Calculated properties

ωB97M-V//ωB97X-D3(BJ) gives the gas-phase dissociation 4-MeC6H4NH2 → C7H7 (SMILES Cc1cc[c]cc1) + NH2 (parent molecule: 4-methylaniline) (remark: not checked against measurements) a 0 K bond dissociation energy of 4.50 eV.

PBE0-D3(BJ)//ωB97X-D3(BJ) gives the gas-phase dissociation HfCp2Cl → HfCp2 + Cl (remark: not checked against measurements; a ground state's spin is unsure) a 0 K bond dissociation energy of 5.37 eV.